According to LC-ωPBE-D3(BJ)/SMD//B3LYP-D4, the breaking of the silicon–silicon bond in SiH₂(SiH₃)-SiH₃ (a molecular model of silicon) by HF together with HCl in water (3 extra explicit H2O, [preassociated etchant] = 1 M, direct route, no adduct) (remark: this method missed its lab check) has a Gibbs energy of activation Δ‡G at 25 °C referenced to the separated reactants (Si–F bond making, Si–Si bond breaking, 3 hydrogen transfers) of 145.0 kJ mol⁻¹ and a G_rel of the product complex (25 °C, reference: infinitely separated reactants) of -46.0 kJ mol⁻¹.
According to ωB97M-V/C-PCM//B3LYP-D4, the reaction in which H₂O₂ oxidises the Ge–Ge bond of the germanium model fragment Ge(GeH₃)₂(OH)-GeH₃ in an aqueous medium (one-step oxidation pathway at c_etchant = 1 M, model with 3 additional explicit H₂O) (remark: this method missed its lab check; probably too high, as this functional overestimates saddles with a long O-O bond) has a Gibbs energy of the transition state relative to the separated reactants (2 Ge-O bonds form, Ge-Ge breaks, O-O breaks and 2 H transfers, 25 °C) of 157.2 kJ/mol.
At the ωB97M-V/C-PCM//B3LYP-D4 level, Ge–H oxidation in Ge(SiH₃)₂(OH)–H (SiGe cluster model) by H₂O₂(aq) (one-step oxidation pathway at c_etchant = 1 M, model with 3 additional explicit H₂O) (remark: this method missed its lab check; probably too high, as this functional overestimates saddles with a long O-O bond) shows a Gibbs free energy of activation relative to the separated reactants at 25 °C (Ge–O and H–O forming, Ge–H and O–O breaking, 3 H transferred) of 155.7 kJ mol⁻¹.
At the ωB97M-V/C-PCM//B3LYP-D4 level, the wet-chemical step in which aqueous OH⁻ breaks the Si-Br bond on post-halogen-etch silicon (modeled as the cluster SiH₂(SiH₃)-Br) (microsolvated by 3 additional H2O, c(etchant) = 1 mol/L, direct path without an adduct) (remark: this method missed its lab check; no saddle was found, so a constrained structure stands in for it) shows a free energy of activation (ΔG‡) measured from the separate reactants for Si-Br bond rupture accompanied by Si-O bond formation and hydrogen transfer at 25 °C of 35.9 kJ mol⁻¹.
At the ωB97M-V/SMD//B3LYP-D4 level, the aqueous oxidation of the Ge-Sn bond of GeH2(OH)-SnH3 (a cluster model of GeSn) by H2O2 (3 further explicit waters, etchant at 1 mol/L, one-step oxidation) (remark: this method missed its lab check; probably too high, as this functional overestimates saddles with a long O-O bond) shows a Gibbs energy of the transition state relative to the separated reactants (Ge-O forms, Sn-O forms, Ge-Sn breaks, O-O breaks and 2 H transfers, 25 °C) of 153.1 kJ/mol.
At the ωB97M-V/C-PCM//B3LYP-D4 level, the wet-chemical step in which aqueous OH⁻ breaks the Si-Cl bond on post-halogen-etch silicon (modeled as the cluster Si(SiH₃)₃-Cl) (microsolvated by 3 additional H2O, c(etchant) = 1 mol/L, direct path without an adduct) (remark: this method missed its lab check; in ωB97M-V/SMD it lies below a neighboring minimum, so is no barrier from that side) shows a Gibbs free energy of the transition state (Si–O formation, Si–Cl cleavage, 2 H transfers) relative to the separated reactants at 25 °C of 34.3 kJ mol⁻¹.
At the PBE0-D3(BJ)/SMD//B3LYP-D4 level, hydrolysis of the Sn–O bond in the SnO₂ cluster model Sn(OH)₃-OSn(OH)₃ by H2O in aqueous solution (hydrolysis in pure H₂O, 2 explicit waters in addition to the reactants) (remark: this method missed its lab check; in ωB97M-V/SMD it lies below a neighboring minimum, so is no barrier from that side; includes the metal's uptake of water; the metal may hold too few waters; forms with a further bridge, which can be much lower, were left out) shows a ΔG‡ (Sn–O cleavage, 25 °C, vs. separated reactants) of -22.3 kJ mol⁻¹.
According to ωB97M-V/SMD//B3LYP-D4, aqueous-phase oxidation of the Ge-H bond in the GeH(GeH₃)₂-H cluster model of Ge by the HO₂⁻ anion (one-step oxidation pathway at c_etchant = 1 M, model with 6 additional explicit H₂O) (remark: this method missed its lab check; probably too high, as this functional overestimates saddles with a long O-O bond) has a Gibbs energy at 25 °C of the activated complex (forming Ge···O and H···O, breaking Ge···H and O···O) minus that of the isolated reactants of 131.3 kJ mol⁻¹.
At the ωB97M-V/SMD//B3LYP-D4 level, the aqueous oxidation of the Ge-Ge bond of Ge(SiH3)2(OH)-GeH3 (a cluster model of SiGe) by peracetic acid (3 further explicit waters, etchant at 1 mol/L, one-step oxidation) (remark: this method missed its lab check; probably too high, as this functional overestimates saddles with a long O-O bond) shows a Gibbs energy of the transition state relative to the separated reactants (3 Ge-O bonds form, Ge-Ge breaks and O-O breaks, 25 °C) of 131.9 kJ/mol.
According to LC-ωPBE-D3(BJ)/SMD//B3LYP-D4, cleavage of the Si–O bond in Si(CH₃)₃-OH, a molecular model of low-k organosilicate glass, by aqueous H₃PO₄ (microsolvated by 3 additional H2O, c(etchant) = 1 mol/L, direct path without an adduct) (remark: this method missed its lab check; a structure keeps a stray imaginary mode) has a Gibbs energy of the transition state relative to the separated reactants (Si-O forms and Si-O breaks, 25 °C) of 87.9 kJ/mol.
At the r²SCAN-D4/SMD//B3LYP-D4 level, the wet-chemical step in which aqueous OH⁻ breaks the Si-Cl bond on post-halogen-etch silicon (modeled as the cluster SiH₂(SiH₃)-Cl) (microsolvated by 3 additional H2O, c(etchant) = 1 mol/L, direct path without an adduct) (remark: this method missed its lab check; no saddle was found, so a constrained structure stands in for it; in ωB97M-V/SMD it lies below a neighboring minimum, so is no barrier from that side) shows a free energy of activation (ΔG‡) measured from the separate reactants for Si-Cl bond rupture accompanied by Si-O bond formation and hydrogen transfer at 25 °C of 27.9 kJ mol⁻¹.
At the ωB97M-V/SMD//B3LYP-D4 level, the aqueous cleavage of the Nb-N bond of NbO(OH)2-NHNbO(OH)2 (a cluster model of the oxidised surface of a nitride of Nb) by acid hydrolysis with H3O⁺ (3 further explicit waters, etchant at 1 mol/L, hydrolysis) (remark: this method missed its lab check; no saddle was found, so a constrained structure stands in for it; includes the metal's uptake of water; the metal may hold too few waters; forms with a further bridge, which can be much lower, were left out) shows a ΔG‡ (Nb–N cleavage, 25 °C, vs. separated reactants) of -33.3 kJ mol⁻¹.
At the PBE0-D3(BJ)/SMD//B3LYP-D4 level, the aqueous cleavage of the Si-Si bond of Si(SiH3)2(OH)-SiH3 (a cluster model of silicon) by water (no further explicit waters, etchant at 1 mol/L, direct path with no adduct) (remark: this method missed its lab check) shows a Gibbs energy of the transition state relative to the separated reactants (Si-O forms, Si-Si breaks and H transfer, 25 °C) of 149.6 kJ/mol and a G_rel of the product complex (25 °C, reference: infinitely separated reactants) of -50.3 kJ mol⁻¹.
According to PBE0-D3(BJ)/SMD//B3LYP-D4, the aqueous cleavage of the Zn-O bond of Zn(OH)(H2O)2-OZn(OH)(H2O)2 (a cluster model of an oxide of In, Ga, Zn or Sn, such as IGZO or ITO) by acid hydrolysis with H3O⁺ (1 M etchant, +3 explicit H2O, hydrolytic cleavage) (remark: this method missed its lab check; includes the metal's uptake of water; the metal may hold too few waters; forms with a further bridge, which can be much lower, were left out) has a ΔG‡ (Zn–O cleavage, 25 °C, vs. separated reactants) of -22.4 kJ mol⁻¹ and a G_rel of the product complex (25 °C, reference: infinitely separated reactants) of -49.5 kJ mol⁻¹.
At the r²SCAN-D4/SMD//B3LYP-D4 level, hydrolytic Si–F bond cleavage by aqueous acid (H₃O⁺) in the Si(SiH₃)₃–F cluster model of halogen-etched Si (1 further explicit water, etchant at 1 mol/L, direct path with no adduct) (remark: this method missed its lab check; no saddle was found, so a constrained structure stands in for it; with so few waters the separated reactants lie too high, so the etchant seems too reactive) shows a free energy of activation (ΔG‡) measured from the separate reactants for Si-F bond rupture accompanied by Si-O bond formation and hydrogen transfer at 25 °C of 114.4 kJ mol⁻¹.
At the PBE0-D3(BJ)/SMD//B3LYP-D4 level, the cleavage of the Hf–O bond of the hafnium silicate cluster model HfF₃-OSi(OH)₃ by OH⁻ in water (1 M etchant, +3 explicit H2O, hydrolytic cleavage) (remark: this method missed its lab check; no saddle was found, so a constrained structure stands in for it; includes the metal's uptake of water; the metal may hold too few waters; forms with a further bridge, which can be much lower, were left out) shows a ΔG‡ (Hf–O cleavage, 25 °C, vs. separated reactants) of -77.2 kJ mol⁻¹.